Calculated properties

gas-phase ligand exchange Cu(P(CH3)3)Cp + Al(CH3)3 → Cu(P(CH3)3)(CH3) + Al(CH3)2Cp / PW6B95-D3(BJ)//ωB97X-D3(BJ) (remark: not checked against measurements) / singlet TS enthalpy at 298 K with respect to the isolated reactants (step 1 of 2) -42.8 kJ/mol
γ-InSe, Co interstitial (Coᵢ) / r2SCAN+rVV10 with HSE06 band edges (remark: a lower state may be missing) / lowest stable defect charge state 0.00 e
In/Y co-substituted wurtzite AlN with cation-site fractions of 4.17% In and 4.17% Y, stress-free, one quasi-random Al44In2Y2N48 cell, lowest unconstrained path found for polarization reversal in 48 formula units / LDA (remark: not checked against measurements) / energy barrier to polarisation reversal, ΔEb 83.0 meV per formula unit
hexagonal GaN, Cd–In complex (Cd(Ga)–In(Ga)), charge +1, spin 1, about C1 symmetry, nucleus: N with 3 Ga at 1.94 to 1.96 Å and 1 Cd at 2.19 Å, with the most spin / HSE06 / smallest-magnitude principal value of the ¹⁴N hyperfine tensor -1.29 MHz / principal component of A(¹⁴N) with the second-largest magnitude -3.22 MHz / largest-magnitude principal component of the nitrogen-14 hyperfine interaction 28.1 MHz / core spin-polarisation contribution to the ¹⁴N Fermi contact term -11.4 MHz
β-Si3N4(0001) with 6.0 NH2 and 6.0 NH per nm², band of the symmetric N-H stretch of weakly hydrogen-bonded NH2 bonded to Si (3 modes per cell) at the reacting site before the step N-H* + Mo(NtBu)2(NMe2)2 → N-Mo(NtBu)2(NMe2)* + HNMe2, 1.5 nm² cell / rev-vdW-DF2 / mean internuclear distance r of the bonds taking part in the stretch 1.021 angstrom
β-Ga2O3 (C2/m), F on O's site next to Li on Ga's site, charge 0, spin 1/2, on the Ga site with 4 O at a mean 1.84 Å and the O site with 3 Ga at a mean 1.91 Å, about C1 symmetry, nucleus: Ga with 6 O at 1.92 to 2.08 Å, 2.02 Å from the atom with the most spin / DD-PBE0 on HSE06 geometries (remark: the isotropic part lacks core polarization) / ⁶⁹Ga isotropic hyperfine coupling -54.7 MHz / ⁶⁹Ga anisotropic hyperfine parameter b (A∥ = a + 2b) -0.44 MHz
tetragonal PbTiO₃, substitutional Pd impurity at the Ti site (Pd(Ti)) / HSE06 (remark: a further charge may be stable) / highest thermodynamically stable charge state 0.00 e / lowest stable defect charge state -4 e
HfO₂(1̄11) (monoclinic, hydroxylated, 2.3 terminal OH nm⁻² + 2.3 bridging OH nm⁻²), surface O atom (bonded to 3 Hf, and to Hf of the adsorbate; 1.3 Å below the adsorbate-free surface's top heavy atom) beside the adsorbed product of the step O-Hf(OtBu)3* + H2O → O-Hf(OH)(OtBu)2* + tBuOH (earlier: Hf(OtBu)4 binds at O-H and loses OtBu as tBuOH), coverage 0.76 per nm² / r2SCAN on r2SCAN+rVV10 geometries (remark: the product may have lower forms) / Bader atomic charge q(O) in the electronic ground state -1.35 e / Bader charge on core-ionised O, counting the hole's positive charge -0.82 e
reactant complex of the gas-phase abstraction SiH(N(CH3)2)3 + Br → SiH(N(CH2)(CH3))(N(CH3)2)2 + HBr, doublet / ωB97M-V//ωB97X-D3(BJ) (remark: not checked against measurements) / H − H(separated reactants) at 298 K -50.0 kJ/mol
the reaction Ir(C2H4)2(acac)* → Ir(C2H4)(acac)* + C2H4* on Ir(211) precovered with 7.7 O per nm², 1.82 nm² cell, acac: acetylacetonate / optB88-vdW//rev-vdW-DF2 (remark: the same calculation in rev-vdW-DF2 missed its lab check on clean surfaces' barriers; DFT didn't follow the whole path) / forward activation barrier from the adsorbed reactant 0.91 eV / energy of the activated complex relative to the reactant in the gas phase -1.51 eV
niobium interstitial in amorphous Zr₄₁Si₁₁N₄₈, relaxed from the largest voids, mean over sites / r2SCAN (remark: a learned potential made the glass) / Bader partial charge of niobium at the transition state of the lowest-activation-energy hop 1.45 e / VB(Nb) at the TS of the lowest-Ea hop 15.2 Å^3 / magnetic moment of Nb at the saddle point of the jump with the lowest migration barrier 0.1 μ_B / shortest interatomic distance to Nb at the saddle point of the minimum-barrier jump 2.04 angstrom
amorphous Ga-Zn oxide (Ga:Zn = 5:1), Ga atom (bonded to 4 O; 3.70 Å from the defect) at an O vacancy holding one H (charge -1; as H on metal; the missing O was bonded to 3 Ga; nearest metals Ga at 1.6 Å, Ga at 1.7 Å, Ga at 2.1 Å, Ga at 3.2 Å and Ga at 3.6 Å) / r2SCAN (remark: such values missed their lab check; a learned potential made the glass; metals trap two of the electrons) / ⁷¹Ga quadrupole coupling constant (C_Q) -34.4 MHz / asymmetry parameter of the nuclear quadrupole interaction 0.26
diamond cubic Si (Fd-3m), Pt on Si's site next to Te on Si's site, charge +1, spin 1/2, about Cs symmetry, nucleus: Si with 3 Si at 2.32 to 2.36 Å and 1 Pt at 2.33 Å, 2.33 Å from the atom with the most spin / DD-PBE0 on HSE06 geometries / integrated spin magnetization in the atom's Voronoi volume 0.183 electrons
sapphire (Al₂O₃), Ni interstitial (Niᵢ), charge +3, spin 1/2, about Ci symmetry / PBEsol on HSE06 geometries / integrated spin density summed over all Al sites 0.01 electrons / integrated spin density summed over all Ni sites 0.67 electrons / integrated spin density summed over all O sites 0.32 electrons
zinc-blende ZnS (F-43m), vanadium (V, which isn't a vacancy) on Zn's site, in its lowest form at each charge / r2SCAN (remark: not checked against measurements) / Ω_rel at q = 0 4.6 Å^3 / strain derivative of the formation energy in charge state 0 under tensile biaxial strain in the (001) plane -18 meV/% / rate of change of the formation energy with uniaxial-stress tensile strain along [110], q = 0, lowest value over orientations -18 meV/% / highest slope of formation energy vs. tensile strain among defect orientations, uniaxial stress along [110], charge 0 0 meV/%
transition state for diffusion of N into the Mo/Si-terminated tetragonal MoSi2(110) surface, the most weakly bound atom of an adsorbed layer of 5.6 N atoms/nm² (3 per cell), with the others left on the surface, between its most stable site up to 2.15 Å deep and that 2.15 to 4.3 Å deep / rev-vdW-DF2 / maximum host-atom displacement induced by all N atoms in the cell 1.26 angstrom / substrate distortion energy E_dist per cell from all nitrogen atoms combined 3.54 eV
decomposition Ti(CH₂)(CH₃)* → Ti(CH₃)* + CH₂* on Si/Ti-terminated C54-structured TiSi₂(131) (axes a < b < c) / rev-vdW-DF2 (remark: this method missed its lab check; the saddle has no imaginary mode on a rigid slab) / forward activation barrier from the adsorbed reactant 0.57 eV
post-reaction complex for the gas-phase ligand metathesis SnCl₂ + In(CH₃)₃ → Sn(CH₃)Cl + In(CH₃)₂Cl, singlet / ωB97X-D3(BJ) / entropy relative to the separated reactants at 298 K and 1 bar -181.5 J/(mol K) / length of the extra chlorine-indium bond connecting the two reaction partners 2.56 angstrom / Mayer bond order (MBO) of the additional Cl–In bond linking the reactants 0.46 / Σq_Hirshfeld (atoms of reactant 1) -0.08 e
surface reaction Rh(CH₂CHCH₂)(CO)₂_ads → Rh(CH₂CHCH)(CO)₂_ads + H_ads on Rh(211) with 7.5 × 10¹⁴ cm⁻² of preadsorbed CO, 1.07 nm² cell / harmonic transition-state theory on rev-vdW-DF2 (remark: this method missed its lab check on clean surfaces' barriers; the layer rearranges into a higher form than its reference, and a lower one may exist; the barrier may be too high, as the path starts above the reactants' lowest state; may be too fast, as any rise to the separated fragments isn't counted) / log10 k_fwd (s⁻¹) at 200 °C 5.0 / log10 k_fwd (s⁻¹) at 300 °C 6.4 / log10 k_fwd (s⁻¹) at 400 °C 7.3
3-atom Fe cluster on TiN(111) capped by 1 ML F occupying the N sites of the following layer / r2SCAN+rVV10 (remark: an idealized termination; this method missed its lab check; reactions weren't searched for, so a lower one may exist) / energy of the configuration with broken surface bonds relative to the lowest-energy intact one -2.45 eV
non-crystalline In–Ga–Zn oxide with [In]:[Ga]:[Zn] = 1:1:4, O atom (bonded to 1 In, 1 Ga and 2 Zn; 3.22 Å from the defect) at an O vacancy holding one H (charge -1; as H on metal; the missing O was bonded to 1 In and 3 Zn; nearest metals Zn at 1.7 Å, Zn at 1.9 Å, Zn at 2.0 Å, In at 2.4 Å and Zn at 3.6 Å) / r2SCAN (remark: such values missed their lab check; a learned potential made the glass; it may ionize in a larger cell; metals trap two of the electrons, and in HSE06 such forms are almost never as stable as charge +1; includes a lasting rearrangement of the glass) / nuclear quadrupole coupling constant C_Q of ¹⁷O 2.89 MHz / asymmetry parameter of the nuclear quadrupole interaction 0.75
gaseous CHCl3, name: trichloromethane / binary-encounter-Bethe (BEB) theory on G0W0 levels//ωB97X-D3(BJ) (remark: not checked against measurements) / peak position of the electron-impact ionization cross section 70 eV
Mg-Zr co-doped h-BN-like Al₀.₇₅Sc₀.₂₅N (4.17% Mg, 4.17% Zr of cation sites), constrained to be planar, stress-free, one quasi-random Al32Sc12Zr2Mg2N48 cell / PBEsol (remark: not checked against measurements) / E − Ewz 48.5 meV per formula unit
aqueous [WO₃(C₆H₅O₃)(OH)]²⁻ ion, octahedral, singlet, ligand bound by 1 carbonyl O and 1 phenolic O; ligand, in any protonation state: maltolate / ωB97M-V/SMD//B3LYP-D4 with 12 explicit outer waters / combined IAO charge of all outer-sphere H2O molecules -0.69 e